Simulation summary

## gallium mononitride (GaN), Ca substituting for Ga paired with Mn substituting for Ga, charge +1, spin 1, about Cs symmetry, nucleus: Ga with 4 N at 1.91 to 2.02 Å, 3.25 Å from the atom with the most spin, mean of 2 alike
r²SCAN on HSE06 geometries results
remark: the isotropic part lacks core polarization; in a test radical the isotropic part was over 25% off the all-electron value
A_iso(⁶⁹Ga): 25.5 MHz
axial hyperfine coupling constant b of ⁶⁹Ga (with A∥ = a + 2b): 2.52 MHz

## beta-gallium sesquioxide, Al substituting for Ga paired with Ti substituting for Ga, charge 0, spin 1/2, on the Ga site with 6 O at a mean 2.00 Å and the Ga site with 6 O at a mean 2.00 Å, about C1 symmetry, nucleus: Ga with 4 O at 1.83 to 1.87 Å, 3.29 Å from the atom with the most spin
r²SCAN on HSE06 geometries results
remark: rough, as it's sensitive to the k-mesh; the isotropic part lacks core polarization; in a test radical the isotropic part was over 25% off the all-electron value
A_iso(⁶⁹Ga): 55.8 MHz
axial hyperfine coupling constant b of ⁶⁹Ga (with A∥ = a + 2b): 1.53 MHz